## VMn2B4 (Immm)
r²SCAN results
magnetic moment: 0.65 μB/atom

## Ba2B10O17 (P-1)
r²SCAN results
magnetic moment: 0.00 μB/atom

## Ti3Ge (I-4)
r²SCAN+rVV10 results
remark: the magnetic order is undecided
magnetic moment: 0.00 μB/atom

## CuGePS (R3m)
r²SCAN+rVV10 results
magnetic moment: 0.00 μB/atom

## Pb7In16SnO40 (Fmm2)
r²SCAN results
magnetic moment: 0.00 μB/atom

## Ca7Sn16TaO32 (P1)
r²SCANh results
remark: the magnetic order is undecided
magnetic moment: 0.02 μB/atom

## In5Bi3 (I4/mcm)
PBEsol results
magnetic moment: 0.00 μB/atom

## BaDyFe4O7 (P1)
r²SCAN+U results
remark: 4f moments left out; the magnetic order is undecided
magnetic moment: 0.08 μB/atom